Ni<sub>2</sub>Pt<sub>5</sub>Zn [Pbam] was studied in r2SCAN + spin-orbit coupling, where its magnetocrystalline anisotropy energy per unit volume equals 0.70 MJ/m³, its magneto-crystalline anisotropy energy E<sub>MCA</sub> equals 0.24 meV per magnetic atom, its anisotropy field B<sub>a</sub> equals 5.8 T, its magnetic hardness parameter κ equals 3.10 and its upper limit of the energy product equals 18 kJ/m³.
FePt<sub>8</sub>Al<sub>2</sub> [C2/m] was studied in r2SCAN + spin-orbit coupling, where its magnetocrystalline anisotropy energy per unit volume equals 0.84 MJ/m³, its magneto-crystalline anisotropy energy E<sub>MCA</sub> equals 0.85 meV per magnetic atom, its anisotropy field B<sub>a</sub> equals 7.2 T, its magnetic hardness parameter κ equals 3.49 and its upper limit of the energy product equals 17 kJ/m³.
SrCo<sub>2</sub>In<sub>5</sub> [Immm] was studied in r2SCAN + spin-orbit coupling, where its magnetocrystalline anisotropy energy per unit volume equals 0.023 MJ/m³ and its magneto-crystalline anisotropy energy E<sub>MCA</sub> equals 0.013 meV per magnetic atom.
Ac<sub>2</sub>MgRuO<sub>6</sub> [Fm-3m] was studied in r2SCAN + spin-orbit coupling, where its magnetocrystalline anisotropy energy per unit volume equals -3.26 MJ/m³ and its magneto-crystalline anisotropy energy E<sub>MCA</sub> equals -2.6 meV per magnetic atom.
ZrFe2SiP [I4mm] was studied in r2SCAN + spin-orbit coupling, where its magnetocrystalline anisotropy energy per unit volume equals 0.046 MJ/m³ and its magneto-crystalline anisotropy energy E<sub>MCA</sub> equals 0.0094 meV per magnetic atom.
La<sub>2</sub>CoRh<sub>4</sub>P<sub>3</sub> [P-4m2] was studied in r2SCAN + spin-orbit coupling, where its magnetocrystalline anisotropy energy per unit volume equals -0.24 MJ/m³ and its magneto-crystalline anisotropy energy E<sub>MCA</sub> equals -0.25 meV per magnetic atom.
Ti2V2In [I4/mmm] was studied in r2SCAN + spin-orbit coupling, where its magnetocrystalline anisotropy energy per unit volume equals -0.11 MJ/m³ and its magneto-crystalline anisotropy energy E<sub>MCA</sub> equals -0.029 meV per magnetic atom.
TaV<sub>3</sub>Te<sub>8</sub> [P-6m2] was studied in r2SCAN + spin-orbit coupling, where its magnetocrystalline anisotropy energy per unit volume equals -6.14 MJ/m³ and its magneto-crystalline anisotropy energy E<sub>MCA</sub> equals -3.0 meV per magnetic atom.